First-principles data

According to r²SCAN+rVV10, a C atom (bonded to 3 C and Ru; one of 2 alike) of intact adsorbed Ru(EtCp)2 on bare (0001) surface of α-Al₂O₃ (surface concentration Γ = 0.73 nm⁻²) has a shortest bond length C-C of 1.42 Å, a longest bond length C-C of 1.50 Å, a bond length C-Ru of 2.21 Å and a height above the adsorbate-free surface's top heavy atom of 3.9 Å. At the CCSD(T)//ωB97X-D3(BJ) level, gaseous AlH3(PH3) (name: trihydrido(phosphine)aluminium) (remark: not checked against measurements) shows a vertical ionization energy of 10.36 eV, an adiabatic ionization energy of 9.12 eV, an adiabatic electron affinity (the anion is in loosely held pieces) of 0.12 eV and an anion vertical detachment energy (the anion is in loosely held pieces) of 2.68 eV. At the r2SCAN level, the 12 O atoms (those within 4 Å of the defect) at interstitial H (charge -1; as H on metal; nearest metals Zn at 1.7 Å, Zn at 1.7 Å, In at 3.0 Å, In at 3.2 Å and Ga at 3.3 Å) in amorphous indium gallium zinc oxide with an atomic ratio of In:Ga:Zn = 3:1:2 (remark: not checked against measurements; a learned potential made the glass; the structure isn't a minimum in HSE06; usually not the lowest form at this charge; includes a lasting rearrangement of the glass; without the cell's charged background, about 0.2 eV higher per unit of positive charge) shows a mean initial-state O 1s binding-energy shift (relative to the same atoms without the defect) of -0.15 eV. At the PBEsol level, orthorhombic La₃Pd₅Si (lanthanum palladium silicide) [Imma] (after r2SCAN structural relaxation, unit cell with a < c < b) shows a ballistic conductance per area (across the (111) plane) of 0.283 ×10¹⁵ S/m². At the r2SCAN level, the fcc Rh(111) / 4 atomic planes of bcc W(110) / fcc Rh(111) junction (listed from the bottom up, matched at 6:5:6 surface cells, strained by up to 2.6%, each crystal's close-packed rows turned from the last one's by 19° then 19°, the two leads twinned) (remark: an idealized interface) shows an interlayer spacing (between the lower Rh and the W) of 2.24 Å and a shortest Rh-W distance (between the lower Rh and the W) of 2.44 Å. At the rev-vdW-DF2 level, HCl adsorbed on the Cl-precovered Si-terminated C54-TiSi₂(111) surface (7.3 Cl/nm²) (surface cell area 1.36 nm²) (remark: the surface itself rearranges; the layer rearranges into a lower form than its reference; the layer has a lower arrangement that the search missed; may include a further rebuilding of the surface) shows a net Bader charge on the adsorbate of 0.00 e, a work function change on adsorption of 0.00 eV and a highest harmonic wavenumber of the adsorbate of 2660 cm-1. At the r2SCAN level, cubic SiC (silicon carbide) [F-43m] (fully relaxed (111)[11-2] shear deformation) shows a strain normal to the plane (at 1.4% shear strain) of 0.0 %, a strain normal to the plane (at 3.5% shear strain) of 0.0 %, a strain normal to the plane (at 7% shear strain) of 0.1 %, a strain normal to the plane (at 10.5% shear strain) of 0.1 %, a strain normal to the plane (at 14% shear strain) of 0.1 % and a strain normal to the plane (at 17.5% shear strain) of 0.0 %. According to r2SCAN, an added nitrogen atom in amorphous Ta₂N (in one cell, at the most stable site, with nearby atoms Ta 2.14, Ta 2.14, Ta 2.15, Ta 2.19, Ta 2.20, Ta 2.48 Å away) (remark: a learned potential made the glass) has a vibrational frequency of N in the fixed host (lowest of three modes) of 477 cm⁻¹, a vibrational frequency of N in the fixed host (middle of three modes) of 575 cm⁻¹ and a vibrational frequency of N in the fixed host (highest of three modes) of 584 cm⁻¹.